Cu3VSeS3 in R3m / DFT-LDA (remark: doubtful: it includes the strain energy of another functional's geometry) / formation energy referenced to the P-43m phases of Cu3VSe4 and Cu3VS4: -2.984 meV atom⁻¹